Simulation summary

formula & functional & remark & result \\
\hline
coherently strained W on V(100) & r²SCAN+rVV10 & this method missed its lab check on wetting; the slab's magnetism may be an artefact & incremental formation energy per atom of layer 1 vs. unstrained bulk metal (negative values indicate wetting) 0.76 eV; film growth energy per atom for monolayer 2, referenced to the relaxed bulk metal 0.35 eV; film growth energy per atom for monolayer 3, referenced to the relaxed bulk metal 0.28 eV; surface energy change Δγ at 1 ML, with the film metal referenced to its bulk 1.37 J/m^2; energy released per atom on forming the first monolayer from free gas-phase atoms (positive if exothermic) 7.59 eV; first-monolayer subsurface energy relative to the surface overlayer, per atom (negative if burial is favoured) -0.67 eV \\
coherently strained Pt on Pd(100) & r²SCAN+rVV10 & this method missed its lab check on wetting; the program warned about an electronic state; the slab's magnetism may be an artefact & incremental formation energy per atom of layer 1 vs. unstrained bulk metal (negative values indicate wetting) 0.12 eV; film growth energy per atom for monolayer 2, referenced to the relaxed bulk metal 0.03 eV; film growth energy per atom for monolayer 3, referenced to the relaxed bulk metal -0.01 eV; surface energy change Δγ at 1 ML, with the film metal referenced to its bulk 0.25 J/m^2; energy released per atom on forming the first monolayer from free gas-phase atoms (positive if exothermic) 5.99 eV; first-monolayer subsurface energy relative to the surface overlayer, per atom (negative if burial is favoured) -0.16 eV \\
pseudomorphic Ru film on the bare W-terminated WC(0001) surface & rev-vdW-DF2 & the same calculation in r2SCAN+rVV10 missed its lab check on wetting & incremental formation energy per atom of layer 1 vs. unstrained bulk metal (negative values indicate wetting) -0.38 eV; film growth energy per atom for monolayer 2, referenced to the relaxed bulk metal 0.58 eV; film growth energy per atom for monolayer 3, referenced to the relaxed bulk metal 0.17 eV; surface energy change Δγ at 1 ML, with the film metal referenced to its bulk -0.82 J/m^2; energy released per atom on forming the first monolayer from free gas-phase atoms (positive if exothermic) 7.54 eV \\
coherently strained Ag on W(110) & PBEsol & the same calculation in r2SCAN+rVV10 missed its lab check on wetting & incremental formation energy per atom of layer 1 vs. unstrained bulk metal (negative values indicate wetting) -0.38 eV; film growth energy per atom for monolayer 2, referenced to the relaxed bulk metal -0.03 eV; film growth energy per atom for monolayer 3, referenced to the relaxed bulk metal 0.03 eV; surface energy change Δγ at 1 ML, with the film metal referenced to its bulk -0.86 J/m^2; energy released per atom on forming the first monolayer from free gas-phase atoms (positive if exothermic) 3.47 eV; first-monolayer subsurface energy relative to the surface overlayer, per atom (negative if burial is favoured) 1.81 eV \\
pseudomorphic Zr on Hf(0001) & rev-vdW-DF2 & the same calculation in r2SCAN+rVV10 missed its lab check on wetting & incremental formation energy per atom of layer 1 vs. unstrained bulk metal (negative values indicate wetting) -0.07 eV; film growth energy per atom for monolayer 2, referenced to the relaxed bulk metal 0.02 eV; film growth energy per atom for monolayer 3, referenced to the relaxed bulk metal -0.01 eV; surface energy change Δγ at 1 ML, with the film metal referenced to its bulk -0.13 J/m^2; energy released per atom on forming the first monolayer from free gas-phase atoms (positive if exothermic) 6.42 eV; first-monolayer subsurface energy relative to the surface overlayer, per atom (negative if burial is favoured) 0.10 eV \\
pseudomorphic Ag on Pd(100) & RPBE & the same calculation in r2SCAN+rVV10 missed its lab check on wetting; the program warned about an electronic state; the slab's magnetism may be an artefact & incremental formation energy per atom of layer 1 vs. unstrained bulk metal (negative values indicate wetting) -0.37 eV; film growth energy per atom for monolayer 2, referenced to the relaxed bulk metal 0.02 eV; surface energy change Δγ at 1 ML, with the film metal referenced to its bulk -0.75 J/m^2; energy released per atom on forming the first monolayer from free gas-phase atoms (positive if exothermic) 2.39 eV; first-monolayer subsurface energy relative to the surface overlayer, per atom (negative if burial is favoured) 0.30 eV \\
coherently strained Pt on Au(100) & RPBE & the same calculation in r2SCAN+rVV10 missed its lab check on wetting & incremental formation energy per atom of layer 1 vs. unstrained bulk metal (negative values indicate wetting) 0.71 eV; film growth energy per atom for monolayer 2, referenced to the relaxed bulk metal 0.02 eV; film growth energy per atom for monolayer 3, referenced to the relaxed bulk metal -0.01 eV; surface energy change Δγ at 1 ML, with the film metal referenced to its bulk 1.30 J/m^2; energy released per atom on forming the first monolayer from free gas-phase atoms (positive if exothermic) 4.12 eV; first-monolayer subsurface energy relative to the surface overlayer, per atom (negative if burial is favoured) -0.52 eV \\
pseudomorphic Rh on Pd(111) & PBEsol & the same calculation in r2SCAN+rVV10 missed its lab check on wetting & incremental formation energy per atom of layer 1 vs. unstrained bulk metal (negative values indicate wetting) 0.48 eV; film growth energy per atom for monolayer 2, referenced to the relaxed bulk metal -0.01 eV; film growth energy per atom for monolayer 3, referenced to the relaxed bulk metal -0.03 eV; surface energy change Δγ at 1 ML, with the film metal referenced to its bulk 1.19 J/m^2; energy released per atom on forming the first monolayer from free gas-phase atoms (positive if exothermic) 6.19 eV; first-monolayer subsurface energy relative to the surface overlayer, per atom (negative if burial is favoured) -0.31 eV \\
coherently strained Au on V(100) & r²SCAN+rVV10 & this method missed its lab check on wetting; the slab's magnetism may be an artefact & incremental formation energy per atom of layer 1 vs. unstrained bulk metal (negative values indicate wetting) -0.95 eV; film growth energy per atom for monolayer 2, referenced to the relaxed bulk metal -0.08 eV; film growth energy per atom for monolayer 3, referenced to the relaxed bulk metal 0.07 eV; surface energy change Δγ at 1 ML, with the film metal referenced to its bulk -1.72 J/m^2; energy released per atom on forming the first monolayer from free gas-phase atoms (positive if exothermic) 4.77 eV; first-monolayer subsurface energy relative to the surface overlayer, per atom (negative if burial is favoured) 0.79 eV \\
coherently strained Mo on W(100) & RPBE & the same calculation in r2SCAN+rVV10 missed its lab check on wetting & incremental formation energy per atom of layer 1 vs. unstrained bulk metal (negative values indicate wetting) -0.49 eV; film growth energy per atom for monolayer 2, referenced to the relaxed bulk metal -0.01 eV; film growth energy per atom for monolayer 3, referenced to the relaxed bulk metal -0.02 eV; surface energy change Δγ at 1 ML, with the film metal referenced to its bulk -0.77 J/m^2; energy released per atom on forming the first monolayer from free gas-phase atoms (positive if exothermic) 6.15 eV; first-monolayer subsurface energy relative to the surface overlayer, per atom (negative if burial is favoured) 0.45 eV \\
coherently strained Zn on Rh(111) & r²SCAN+rVV10 & this method missed its lab check on wetting; the slab's magnetism may be an artefact & incremental formation energy per atom of layer 1 vs. unstrained bulk metal (negative values indicate wetting) -0.89 eV; film growth energy per atom for monolayer 2, referenced to the relaxed bulk metal -0.11 eV; film growth energy per atom for monolayer 3, referenced to the relaxed bulk metal -0.04 eV; surface energy change Δγ at 1 ML, with the film metal referenced to its bulk -2.29 J/m^2; energy released per atom on forming the first monolayer from free gas-phase atoms (positive if exothermic) 2.57 eV; first-monolayer subsurface energy relative to the surface overlayer, per atom (negative if burial is favoured) 0.22 eV \\
coherently strained Co on Os(0001) & PBEsol & the same calculation in r2SCAN+rVV10 missed its lab check on wetting & incremental formation energy per atom of layer 1 vs. unstrained bulk metal (negative values indicate wetting) 0.03 eV; film growth energy per atom for monolayer 2, referenced to the relaxed bulk metal 0.19 eV; film growth energy per atom for monolayer 3, referenced to the relaxed bulk metal 0.30 eV; surface energy change Δγ at 1 ML, with the film metal referenced to its bulk 0.07 J/m^2; energy released per atom on forming the first monolayer from free gas-phase atoms (positive if exothermic) 5.79 eV; first-monolayer subsurface energy relative to the surface overlayer, per atom (negative if burial is favoured) 0.41 eV \\
pseudomorphic V on Co(0001) & PBEsol & the same calculation in r2SCAN+rVV10 missed its lab check on wetting & incremental formation energy per atom of layer 1 vs. unstrained bulk metal (negative values indicate wetting) 0.34 eV; film growth energy per atom for monolayer 2, referenced to the relaxed bulk metal 0.17 eV; film growth energy per atom for monolayer 3, referenced to the relaxed bulk metal 0.28 eV; surface energy change Δγ at 1 ML, with the film metal referenced to its bulk 1.05 J/m^2 \\
epitaxial Zr film lattice-matched in plane to the bare ZrN(100) substrate & rev-vdW-DF2 & the same calculation in r2SCAN+rVV10 missed its lab check on wetting & incremental formation energy per atom of layer 1 vs. unstrained bulk metal (negative values indicate wetting) 0.01 eV; film growth energy per atom for monolayer 2, referenced to the relaxed bulk metal -0.04 eV; film growth energy per atom for monolayer 3, referenced to the relaxed bulk metal 0.00 eV; surface energy change Δγ at 1 ML, with the film metal referenced to its bulk 0.01 J/m^2; energy released per atom on forming the first monolayer from free gas-phase atoms (positive if exothermic) 6.34 eV \\
coherently strained Ru on Au(100) & RPBE & the same calculation in r2SCAN+rVV10 missed its lab check on wetting & incremental formation energy per atom of layer 1 vs. unstrained bulk metal (negative values indicate wetting) 1.95 eV; film growth energy per atom for monolayer 2, referenced to the relaxed bulk metal -0.31 eV; film growth energy per atom for monolayer 3, referenced to the relaxed bulk metal 0.89 eV; surface energy change Δγ at 1 ML, with the film metal referenced to its bulk 3.55 J/m^2; energy released per atom on forming the first monolayer from free gas-phase atoms (positive if exothermic) 4.02 eV; first-monolayer subsurface energy relative to the surface overlayer, per atom (negative if burial is favoured) -0.83 eV \\
coherently strained Ru on Cu(110) & r²SCAN+rVV10 & this method missed its lab check on wetting & incremental formation energy per atom of layer 1 vs. unstrained bulk metal (negative values indicate wetting) 1.42 eV; film growth energy per atom for monolayer 2, referenced to the relaxed bulk metal -0.06 eV; film growth energy per atom for monolayer 3, referenced to the relaxed bulk metal 0.61 eV; surface energy change Δγ at 1 ML, with the film metal referenced to its bulk 2.54 J/m^2; energy released per atom on forming the first monolayer from free gas-phase atoms (positive if exothermic) 5.25 eV; first-monolayer subsurface energy relative to the surface overlayer, per atom (negative if burial is favoured) -0.56 eV \\